When an In vacancy with added 2 H (charge -1; 2.0 Å into the amorphous In3GaZn2O8 from the interface; nearest its centre are H at 1.2 Å, H at 1.3 Å and O at 1.9 Å) in a stack of amorphous Al2O3/amorphous In3GaZn2O8 heterostructure is calculated with PBEsol on HSE06 geometries (remark: atoms' shifts narrowly missed their lab check; one small model of the interface), the defect-induced Zn 2p XPS binding energy shift in the initial-state approximation for the one atom of the higher-valued of 2 types located 3.5 Å from the center of the defect is -0.20 eV, the initial-state O 1s XPS shift produced by the defect at a single atomic site 3.5 Å from its center is -0.30 eV, the initial-state O 1s XPS shift produced by the defect at a single atomic site 3.7 Å from its center is -0.20 eV, the initial-state O 1s XPS shift produced by the defect at a single atomic site 3.8 Å from its center is -0.17 eV, the initial-state In 3d XPS shift produced by the defect at a single atomic site 3.9 Å from its center is -0.14 eV and the initial-state O 1s XPS shift produced by the defect at a single atomic site 4.0 Å from its center is -0.29 eV. We ran PBEsol on HSE06 geometries on interstitial O (charge 0; 5.3 Å into the amorphous InGaZnO4 from the interface; nearest its centre are O at 0.0 Å, O at 1.4 Å and Ga at 1.9 Å) in a stack of amorphous Al2O3/amorphous InGaZnO4 heterostructure (remark: atoms' shifts narrowly missed their lab check; one small model of the interface; includes a wider rearrangement of the stack) and found that its initial-state Zn 2p XPS shift produced by the defect at a single atomic site 2.8 Å from its center is -0.20 eV, its initial-state Zn 2p XPS shift produced by the defect at a single atomic site 2.9 Å from its center is 0.03 eV, its initial-state Zn 2p XPS shift produced by the defect at a single atomic site 3.0 Å from its center is -0.24 eV, its initial-state O 1s XPS shift produced by the defect at a single atomic site 3.0 Å from its center is 0.03 eV, its initial-state O 1s XPS shift produced by the defect at a single atomic site 3.1 Å from its center is -0.29 eV and its defect-induced O 1s XPS binding energy shift in the initial-state approximation for the one atom of the lower-valued of 2 types located 3.2 Å from the center of the defect is 0.00 eV.